Computed values

[r2SCAN] monoclinic Pt4Y3La2(101) (space group P2_1/c, no. 14): vacuum work function = 2.97 eV
[r2SCAN] cubic InTiPd2(110) (space group Fm-3m, no. 225): vacuum work function = 4.34 eV
[r2SCAN] orthorhombic PdBaP2O7(001) (space group Pnma, no. 62): vacuum work function = 6.02 eV
[r2SCAN] tetragonal Al4RhDy2Si2(001) (space group I4/mmm, no. 139): vacuum work function = 2.65 eV
[r2SCAN] tetragonal AuZr2(107) (space group I4/mmm, no. 139): vacuum work function = 3.81 eV
[PBEsol] Ta2V3Mn (space group R-3m), (01-15) surface, no spin: vacuum work function = 4.13 eV
[r2SCAN] orthorhombic Fe2LuBC(110) (space group Cmcm, no. 63): vacuum work function = 2.97 eV
[r2SCAN] cubic ReCrV2(311) (space group Fm-3m, no. 225): vacuum work function = 3.90 eV